Calculated properties

Within r²SCAN, AgGeO(AsO4) (C2/c) (at 300 K) is found to have a κph ∥ a of 3.3 W m-1 K-1, a LTC along the b-axis of 3.1 W m-1 K-1 and a phonon thermal conductivity parallel to c of 3.6 W m-1 K-1.